{"compound": "clean Ru(0001) surface", "system": "surface Ru atom (bonded to 9 Ru, and to Si of the adsorbate; level with the adsorbate-free surface's top heavy atom) beside reacted SiMe3Cl (split into C3H9Si (on Ru) and Cl (on Ru)), surface concentration Γ = 0.99 nm⁻²", "method": "RPBE ΔSCF on r2SCAN+rVV10 geometries", "remark": "its lab check passed, but had no case like this; other products may be lower", "Fermi-referenced Ru 3d5/2 XPS binding energy calibrated to a single measured peak [eV]": 279.57, "EB(Ru 3d5/2) − EB(substrate Ru 3d5/2) [eV]": -0.43}
{"compound": "bare (110) face of RuAl", "system": "surface Ru atom (bonded to H, 6 Al and 4 Ru, and to C of the adsorbate; 0.1 Å above the adsorbate-free surface's top heavy atom; one of 2 alike) beside reacted Ru(EtCp)2 (split into C14H17Ru (on Al and Ru) and H (on Ru)), surface concentration Γ = 1.00 nm⁻²", "method": "r2SCAN ΔSCF on r2SCAN+rVV10 geometries", "remark": "its lab check passed, but had no case like this; its calibration, in a metal, may not carry over; other products may be lower", "Fermi-referenced Ru 3d5/2 XPS binding energy calibrated to a single measured peak [eV]": 278.85}